formula & symmetry & functional & shear modulus μ [GPa] & Young's modulus E [GPa] \\
\hline
Ba1 Cu1 Ga1 Na2 Si3 & Pmn21, #31 & DFT (r2SCAN) & 19 & 50 \\